{"compound": "HfCuF6", "space_group": "R-3", "method": "DFT-PBEsol", "mean density of states in a window of roughly ±0.4 eV centred on EF [states/eV per atom]": 0.330, "spin polarisation in the vicinity of the Fermi level [%]": -99.64, "highest spin moment of any atom [Bohr magnetons]": 0.776}
{"compound": "IrPd2NiSi4", "space_group": "Pm", "method": "DFT (LDA)", "mean density of states in a window of roughly ±0.4 eV centred on EF [states/eV per atom]": 0.252}
{"compound": "ordered MnAu5Al0.5In0.5", "space_group": "I4/mmm", "system": "no spin", "method": "BEEF-vdW", "mean density of states in a window of roughly ±0.4 eV centred on EF [states/eV per atom]": 1.410, "energy relative to the FM-initialized state [meV per Mn atom]": 2444}
{"compound": "FeIr3", "space_group": "Pm-3m", "system": "+2.25% biaxial strain in the (111) plane", "method": "BEEF-vdW", "mean density of states in a window of roughly ±0.4 eV centred on EF [states/eV per atom]": 1.109, "highest spin moment of any atom [Bohr magnetons]": 2.647}